Computed values

Formula & Space group & System & Method & Remark & Result \\
\hline
gas-phase reaction Ru(acac)3 + HF → RuF(acac)2 + Hacac & - & acac: acetylacetonato & transition-state theory on ωB97M(2)//PBE0-D3(BJ) & not checked against measurements; the saddle lies below the separated products; the barrier from the reactants' complex may be much higher & log10(k_obs/s⁻¹) under pseudo-first-order conditions, 100 Pa co-reactant, 200 °C -6.8; log10(k_obs/s⁻¹) under pseudo-first-order conditions, 100 Pa co-reactant, 300 °C -5.1; log10(k_obs/s⁻¹) under pseudo-first-order conditions, 100 Pa co-reactant, 400 °C -4.0 \\
SiMe3(NHSiMe3) adsorbed on AlN(0001), with NH2 on three in four of the top Al atoms and NH3 on the rest & - & coverage 1.00 per nm², intact & r2SCAN+rVV10 & the slab has an unscreened polarization field & sum of the net atomic Bader charges over the adsorbate -0.02 e; adsorption-induced vacuum level shift 0.24 eV \\
migration of the cyclo[CCHCHCHCH] ligand from Ir(cyclo[CCHCHCHCH])(cod)* onto the Ir(111) surface, leaving Ir(cod)* & - & cod: 1,5-cyclooctadiene & rev-vdW-DF2 & this method missed its lab check; the saddle has no imaginary mode on a rigid slab & barrier height from the adsorbed reactant to the transition state 0.65 eV \\
(Y, V) co-doped monoclinic ZrO2 (P21/c) with 9.38% Y and 9.38% V on the cation sites & - & stress-free, one quasi-random Zr26Y3V3O64 cell & HSE06 & not checked against measurements & calculated energy band gap (counting any defect levels) 3.72 eV \\
hexagonal germanium oxide & - & interstitial molybdenum atom (Mo_i) & r²SCAN & - & r_min(Mo–O), charge state q = 0 1.94 Å; r_min(Mo–O), charge state q = -1 1.89 Å; r_min(Mo–O), charge state q = -2 1.96 Å \\
borophosphosilicate glass with three B and two P to 14 Si (modelled as Si28B6P4O75) & - & reaction B-O + HF → B-F + H-O of one molecule with one B-O bond, at one 1.35 Å bond picked for a low product, with the attacked B bonded to 3 O, and the leaving O to 1 B and 1 Si at an angle of 134° to the bond & PBE0-D3(BJ) on r2SCAN+rVV10 geometries & the glass is a bond-switching model & calculated zone-center band gap of the bare supercell before adding the molecule 7.73 eV; calculated HOMO–LUMO gap of the reactant-complex cell at Γ 7.73 eV \\
hafnium dioxide & Pca21 & arsenic on the oxygen site (AsO), on the 4a site with 3 Hf + 1 O neighbours at a mean 2.21 Å & r2SCAN with HSE06 band edges & a charge may not be stable; the host's gap may be too narrow; this method missed its lab check & charge-state transition level (0/+1) referenced to the VBM 3.18 eV; charge-state transition level (0/+1) under the CBM 2.90 eV; charge-state transition level (-1/0) referenced to the VBM 3.29 eV; charge-state transition level (-1/0) under the CBM 2.79 eV \\
bare W(110) versus amorphous Si3N4 with 4.3 NH2 and 4.3 NH per nm² & - & initial uptake of (tert-butylimido)tris(dimethylamido)tantalum after the inhibitor aniline (100 Pa; a layer with a one-molecule gap in each cell wherever it stays), precursor at 10 Pa & transition-state theory on optB88-vdW//r2SCAN+rVV10 (no better than guessing on published processes) & r2SCAN+rVV10 missed its lab check on sticking probabilities; first steps on ideal surfaces, not a film's selectivity; one patch of a glass that a learned potential made; the limits are for a further step that takes 1 s or no time; the slab has a lower form; this approach missed its lab check on selectivity; uptake on W(110) may be too high & log10 uptake-rate ratio, W(110) over Si3N4, at 250 °C (lower bound) -2.7; log10 uptake-rate ratio, W(110) over Si3N4, at 350 °C (lower bound) -4.7; upper limit of log10 of the uptake rate on W(110) over that on Si3N4 at 250 °C 0.8; upper limit of log10 of the uptake rate on W(110) over that on Si3N4 at 350 °C 1.9 \\
bromellite (beryllia) & - & boron on the beryllium site (BBe) & r2SCAN with HSE06 band edges & the host's gap may be too narrow; this method missed its lab check & charge-state transition level (-1/+1) referenced to the VBM 7.53 eV; charge-state transition level (-1/+1) under the CBM 2.04 eV \\
β-lithium aluminide & - & - & PBEsol + Boltzmann transport with electron-phonon scattering & the same calculation in r2SCAN missed its lab check on Hall coefficients for a constant mean free path & ordinary Hall effect (OHE) coefficient at 295 K (weak field, negative for electrons) 16.7 ×10⁻¹⁰ m³/C; lattice-scattering-limited Hall mobility at 295 K 49 cm² V⁻¹ s⁻¹ \\
gas-phase dissociative electron attachment e⁻ + SiPhF3 → SiPhF2⁻ + F & - & - & B2GP-PLYP-D3(BJ)//ωB97X-D3(BJ) & not checked against measurements & thermochemical threshold at 0 K 5.15 eV \\
Zr3Al & Pm-3m & Al on Zr's site paired with one Zr vacancy & RPBE & the same calculation in r2SCAN missed its lab check on diffusion in compounds & migration barrier 0.98 eV; diffusion activation energy Q, E_f + Em, stoichiometric composition at 300 °C 3.62 eV \\